Simulation summary

PBE+D3(BJ) predicts that Br₂P₂TlV in P6̄m2 has an electronic density of states near the Fermi level (within about 0.2 eV) of 0.502 states/eV per atom. DFT-r2SCAN predicts that eta2-AlCu in C2/m has an electronic density of states near the Fermi level (within about 0.2 eV) of 0.203 states/eV per atom.